First-principles data

Q: What does PBE0-D3(BJ)//ωB97X-D3(BJ) give for e + Si(SiH₃)Cl₃ → Cl + Si(SiH₃)Cl₂+ + 2e (dissociative ionization, gas phase) (remark: not checked against measurements)?
A: The thermochemical threshold energy at 0 K is 11.84 eV.

Task: estimate the CCSD(T)//ωB97X-D3(BJ) result for dissociative electron attachment to gas-phase RhF₃ yielding F⁻ and RhF₂ (remark: not checked against measurements).
Answer: thermochemical threshold energy at 0 K -0.83 eV

Q: What does r²SCAN-D4//ωB97X-D3(BJ) give for the gas-phase dissociative ionization e⁻ + YHEt2 → YEt2 + H⁺ + 2 e⁻ (remark: not checked against measurements)?
A: The thermochemical threshold energy at 0 K is 16.64 eV.

Q: What does ωB97M-V//ωB97X-D3(BJ) give for the gas-phase dissociative ionization e⁻ + nPrCHO → nPr + HCO⁺ + 2 e⁻ (parent molecule: butanal)?
A: The thermochemical threshold energy at 0 K is 11.73 eV.

Q: What does PBE0-D3(BJ)//ωB97X-D3(BJ) give for the gas-phase ion-pair formation e⁻ + BCl3(PMe3) → BCl2(PMe3)⁺ + Cl⁻ + e⁻ (remark: not checked against measurements)?
A: The thermochemical threshold energy at 0 K is 6.48 eV.

Q: What does CCSD(T)//ωB97X-D3(BJ) give for the gas-phase dissociative electron attachment e⁻ + BMe2(OAc) → BMe2⁻ + OAc (remark: not checked against measurements)?
A: The thermochemical threshold energy at 0 K is 5.62 eV.

Task: estimate the CCSD(T)//ωB97X-D3(BJ) result for the gas-phase dissociative ionization e⁻ + RuI → Ru⁺ + I + 2 e⁻ (remark: not checked against measurements; includes a large, rough spin-orbit shift; an atom's spin-orbit lowering may be too small).
Answer: thermochemical threshold energy at 0 K 9.77 eV

Task: estimate the B2GP-PLYP-D3(BJ)//ωB97X-D3(BJ) result for the gas-phase dissociative electron attachment e⁻ + FeCp(OH) → FeCp + OH⁻ (remark: not checked against measurements; a ground state's spin is unsure).
Answer: thermochemical threshold energy at 0 K 2.74 eV